[r2SCAN with HSE06 band edges] Tm6UO12 (R-3), U on Tm's site (remark: further charges may be stable; 4f levels left out): transition level ε(3+/2+) measured from the VBM = 1.64 eV, transition level ε(3+/2+) measured down from the CBM = 2.08 eV, transition level ε(2+/+) measured from the VBM = 3.22 eV, transition level ε(2+/+) measured down from the CBM = 0.50 eV
[DFT-r2SCAN] GaS6Y3 (Cmc2_1), (110) slab, S termination above Y, S and S, from the bulk band edges: E_vac − E_VBM = 6.1 eV
[r2SCAN+rVV10 with HSE06 band edges] MgSe2Zn (P-4m2), magnesium vacancy defect (remark: further charges may be stable): E_ZPL (electron capture, initial charge -1) = 1.42 eV, Franck–Condon shift for electron capture at charge -1 = 0.49 eV, average phonon energy ⟨ħω⟩ for electron trapping at a defect of charge -1 = 22 meV, lower bound to the Huang-Rhys S factor for electron capture at a centre in charge state -1 = 22.3, classical nonradiative multiphonon (NMP) barrier for electron capture in charge state -1 = 0.45 eV, PL peak position for radiative electron capture by the -1 charge state = 0.93 eV
[r2SCAN+U] Bi3FeO6 (Cmc2_1), (110) slab, O termination above Bi, O and Fe: atom-projected moment m of the Fe atoms closest to the surface = 3.73 μ_B
[DFT-HSE06] Bi2(CO3)3 (I213), (111) surface, ending in 3 O over 3 O and BiC3O3, from the bulk band edges: electron affinity = 3.0 eV
[DFT-r2SCAN] AsCV2 MAX phase, (10-10) slab, As (out of V2As) termination above 2 V (out of V2As) and 2 C: vacuum work function = 4.7 eV
[DFT-HSE06] rutile titanium dioxide (P4_2/mnm), complex of a niobium-for-titanium substitution and a magnesium-for-titanium substitution (remark: sensitive to the host's soft mode): magnetic moment (q = -1) = 0 μ_B
[DFT-r2SCAN] monoclinic zirconium dioxide (P2_1/c), complex of hydrogen in an interstitial position and a nitrogen-for-oxygen substitution (remark: N_O–H_i(+5) may not be converged): transition level ε(5+/2+) measured from the VBM = 0.46 eV
[DFT-r2SCAN] LaB2C2 (P4/mbm), (100) surface, ending in La over B and, on the other side, ending in B over C: surface energy γ̄ (mean of top and bottom surfaces) = 2.14 J m-2, average of the principal surface stresses (mean of both faces, tension positive) = 0.1 N/m
[DFT-r2SCAN] IGZO (InGaZnO4) (P2/m), complex of an indium vacancy defect and a hafnium-for-indium substitution, atomically ordered alloy (remark: Hf_In–v_In can rearrange into a lower defect): metastable transition level ε(0/-) measured from the VBM = 0.06 eV
[DFT-r2SCAN] AgF6ScZn (P-31c), (0001) slab, a half-occupied layer of Ag termination above 3 F: Ag surface-atom displacement along the outward normal, referenced to the slab center = -0.57 Å
[DFT-HSE06] indium monoxide (InO) (I4/mmm), (100) slab, InO termination above InO, from the bulk band edges: electron affinity = 3.6 eV